Calculated properties

| formula | symmetry | system | functional | calculated band gap [eV] |
|---|---|---|---|---|
| BiGaAs₂ | R3m, No. 160 | - | rev-vdW-DF2 | 0.00 |
| Mg₇S₅Se₂ | R3̄m, No. 166 | (0001) biaxial strain, ε = -2.4% | HSE | 2.74 |